Computed values

Compound; Case; Theory; Remark; Result
acidic Ta–O hydrolysis (cluster: TaO(OH)2-OTaO(OH)2, model for: Ta2O5, etchant: aq. H3O⁺); hydrolysis reaction, 4 additional explicit waters, etchant concentration 1 mol/L; LC-ωPBE-D3(BJ)/SMD//B3LYP-D4; "this method missed its lab check; the metal has fewer neighbors than in many solids, so may react far more easily than its film; the metal may hold too few waters; ωB97M-V's barriers on metals are below measured ones; forms with a further bridge, which can be much lower, were left out"; base-10 logarithm of the per-bond Eyring rate in s⁻¹ at 25 °C and an etchant concentration of 1 mol L⁻¹ 1.5
oxidation in aqueous solution of the Si-Si bond in SiF-Si at a corner atom of a ten-silicon-atom cage capped with H, mimicking a (111) face, by H2O2 together with HCl; 3 extra waters included explicitly, relative to the preassociated etchant at 1 M, multistep oxidation path; ωB97M-V/C-PCM//B3LYP-D4; this method missed its lab check; "ΔG_RC relative to isolated reactants (T = 25 °C) 28.3 kJ/mol; Gibbs free energy of the intermediate (adduct) relative to the separated reactants at 25 °C 108.8 kJ/mol; ΔG(TS2) vs. separated reactants (Si–O formation, Si–Si and O–O scission, H transfer, 25 °C) 112.0 kJ/mol; ΔG of the product complex vs. separated reactants (25 °C) -480.8 kJ/mol"
gas-phase dissociative ionization e⁻ + Mo(EtCp)H2 → Mo(EtCp)H + H⁺ + 2 e⁻; -; CCSD(T)//ωB97X-D3(BJ); "not checked against measurements; a ground state's spin is unsure"; thermodynamic energy threshold E_thr at 0 K 16.36 eV
diffusion of the pair of substitutional Cl and a vacancy on Ru sites along the Σ5 (310)[001] symmetric tilt grain boundary in CsCl-type RuAl; -; RPBE; "not checked against measurements; a path might leave an antisite behind"; "migration barrier along the easiest direction, referenced to bulk -0.75 eV; migration barrier in the easiest direction minus the bulk's, plus the segregation energy -3.06 eV"